Computed values

Formula, Symmetry, Case, Theory, Remark, Result
NiSi (nickel monosilicide), "Pnma, #62", "MnP-type structure, axes b < a < c, in uniaxial strain normal to (001), lateral lattice held", r2SCAN, "not well converged with the k-mesh, so an early peak may not be real; past the first instability in r2SCAN", Cauchy stress at 12% tensile strain 20.0 GPa; Cauchy stress at 15% tensile strain 21.3 GPa; Cauchy stress at 18% tensile strain 21.8 GPa; Cauchy stress at 18.8% tensile strain 21.9 GPa; Cauchy stress at 19.5% tensile strain 22.1 GPa
W, Im-3m, "ordered alloy with Rh on 1 of 16 W sites, neutral W15Rh cell of symmetry Pm-3m, in tension along [100], other stresses relaxed", PBEsol, -, Cauchy stress at 1% tensile strain 3.58 GPa; Cauchy stress at 2.5% tensile strain 8.45 GPa; Cauchy stress at 5% tensile strain 15.2 GPa; Cauchy stress at 7.5% tensile strain 20.2 GPa; Cauchy stress at 10% tensile strain 22.9 GPa; Cauchy stress at 12.5% tensile strain 23.3 GPa